Computed values

With DFT-r2SCAN, we obtain for the (10-14) surface of ScNbC2 (space group R-3m) (remark: on (10−14), next to C) an energy of H2's fragments side by side in r2SCAN of -1.17 eV.

Calculations on a (110)-oriented surface of FeB-type ZrGe with DFT-r2SCAN (remark: on (110), next to Ge and Zr) yield an energy of H2's fragments side by side in r2SCAN of -0.53 eV.

Calculations on a (101̄1)-oriented surface of Cu₄InP₁₀ (space group R3m, no. 160) with DFT-r2SCAN (remark: on the CuP3 side of (10−11), next to P) yield an energy of H2's fragments side by side in r2SCAN of -1.44 eV.

Calculations on the (1-10) surface of BaCa2Au4 (space group P-1) with DFT-r2SCAN (remark: on (1−10), next to Au, Ba and Ca) yield an energy of H2's fragments side by side in r2SCAN of -0.35 eV.

Calculations on a (0001)-oriented surface of CaNi₃ (space group R3̄m, no. 166) with DFT-r2SCAN (remark: on (0001), next to Ca and Ni) yield an energy of H2's fragments side by side in r2SCAN of -1.25 eV.

With DFT-r2SCAN, we obtain for a (001)-oriented surface of K₂LiNbO₄ (space group P2₁/c, no. 14) (remark: on (001), next to Nb and O) an energy of H2's fragments side by side in r2SCAN of 1.01 eV.

Calculations on a (101̄)-oriented surface of K₂PbTe₂ (space group P2₁/c, no. 14) with DFT-r2SCAN (remark: on (10−1), next to Pb and Te) yield an energy of H2's fragments side by side in r2SCAN of 1.08 eV.

Calculations on a (010)-oriented surface of Ag₂HgGeTeS₃ (space group Cm, no. 8) with DFT-r2SCAN (remark: on (010), next to Ag, Hg and S) yield an energy of H2's fragments side by side in r2SCAN of 0.24 eV.